Simulation summary

Task: estimate the TASK result for Cd3Hg3S4Se2 (P3m1, no. 156).
Answer: me* 0.11 m0

Task: estimate the DFT-PBEsol result for CaVZnF6 (P312, no. 149).
Answer: me* 0.73 m0

Task: estimate the OFR2 result for BiInSb2Se6 (R3m).
Answer: me* 0.16 m0

Q: What does BEEF-vdW give for Ca2MgAsClI2 (Pm, no. 6)?
A: The me* is 0.37 m0.

Task: estimate the DFT-r2SCAN result for Al7P4Sb3 (R3, no. 146).
Answer: me* 0.32 m0

Task: estimate the DFT-r2SCAN result for GaAl2BN4 (P3m1, no. 156).
Answer: me* 0.31 m0

Task: estimate the DFT-PBEsol result for ZnAsP (I212121, no. 24).
Answer: me* 0.21 m0

Q: What does HISS give for TaNbSb2O10 (Amm2, no. 38) (remark: doubtful)?
A: The me* is 1.03 m0.

Q: What does DFT-PBEsol give for Ca3NbVO8 (Cm, no. 8) (remark: doubtful)?
A: The me* is 3.48 m0.

Task: estimate the mBJ result for MgTiO3 (R32, no. 155) (remark: doubtful).
Answer: me* 2.38 m0

Q: What does TASK give for MgSnSiO5 (Cc, no. 9)?
A: The me* is 0.49 m0.

Q: What does MGGAC give for Ca2TlInBr5Cl (P1, no. 1)?
A: The me* is 0.86 m0.

Q: What does AM05 give for MgY2GeO6 (R-3, no. 148)?
A: The me* is 0.54 m0.

Q: What does optB88-vdW+U give for Co4Sb4TeSe3 (R3, no. 146)?
A: The me* is 2.96 m0.

Task: estimate the BEEF-vdW result for YCuSnSe2S (Cc, no. 9).
Answer: me* 0.58 m0

Task: estimate the DFT-r2SCAN result for K4PdPtS4 (Cm).
Answer: me* 0.96 m0

Task: estimate the DFT-r2SCAN result for Sr2PbO4 (Cmce, no. 64).
Answer: me* 0.55 m0

Task: estimate the DFT-r2SCAN result for Cs4BeAs2 (R-3m, no. 166).
Answer: me* 0.33 m0

Task: estimate the DFT-HSE06 result for B2NP (P-4m2, no. 115).
Answer: me* 0.33 m0

Task: estimate the DFT-r2SCAN result for TlCdBiCl6 (P312, no. 149) (remark: doubtful).
Answer: me* 1.11 m0

Q: What does DFT-r2SCAN give for Sr2CdO3 (I4/mmm, no. 139)?
A: The me* is 0.34 m0.

Task: estimate the DFT-r2SCAN result for CdPb5Se3Te3 (P3m1, no. 156) (remark: doubtful: the gap is so narrow that the bands may be inverted).
Answer: me* 0.19 m0

Q: What does DFT-PBEsol give for YCuS2 (P3m1, no. 156)?
A: The me* is 0.66 m0.

Q: What does DFT-HSE06 give for KAg3SnSe4 (P-43m, no. 215)?
A: The me* is 0.28 m0.

Q: What does MS2 give for Ba2LaAsO6 (Fm-3m, no. 225)?
A: The me* is 0.56 m0.

Q: What does PBEsol+D3(BJ) give for SnGe2SiS8 (P-4)?
A: The me* is 0.57 m0.

Q: What does HISS give for Be2Cd2S3Te (R3m)?
A: The me* is 0.26 m0.

Task: estimate the DFT-PBEsol result for Mg2AlNbO6 (Fm-3m).
Answer: me* 0.31 m0

Task: estimate the LMBJ result for BeCdSn2P4 (I-4, no. 82) (remark: doubtful).
Answer: me* 0.19 m0

Task: estimate the SCAN+rVV10 result for CdSnGeZnO4 (Pm, no. 6) (remark: doubtful).
Answer: me* 0.56 m0

Task: estimate the r2SCAN-L result for Ca3SSe2 (Immm, no. 71) (remark: doubtful).
Answer: me* 0.43 m0

Q: What does EV93 give for Ba4RhAsBr2 (P2/m, no. 10)?
A: The me* is 0.58 m0.